Simulation summary

| crystal | symmetry | functional | remark | formation energy [eV atom⁻¹] |
|---|---|---|---|---|
| Al5 Si3 Sr2 | P-4m2, no. 115 | HSE06 | doubtful: it includes the strain energy of another functional's geometry | -0.18 |
| Sn3PtS7Te | R3m | r2SCAN | - | -0.44 |
| C1 Ta2 Zn1 | R3m, no. 160 | HSE06 | - | -0.48 |
| Cu1 O6 Y3 | P2/m, no. 10 | MS-PBEl | - | -2.79 |
| BaCdOS | P63mc | PBEsol | - | -1.73 |
| Br2 Nb1 S2 | P-1, no. 2 | HSE06+D3(BJ) | - | -1.15 |
| In2Ga2As3P | R3m | r2SCAN | - | -0.24 |
| Ga1 In2 Te3 | P-3m1, no. 164 | vdW-DF2 | - | -0.29 |
| Hf1 Pt1 S8 Ti2 | C2/m, no. 12 | HSE06 | - | -1.21 |
| RuIr3Ga4 | Im-3m | PBEsol | - | -0.44 |
| Ir9 Nb1 Ti2 | P-3m1, no. 164 | PET-OMAD-S (machine-learned potential) | - | -0.69 |
| Hf1 Nb3 S6 Te2 | P3m1, no. 156 | LDA | doubtful: it includes the strain energy of another functional's geometry | -1.09 |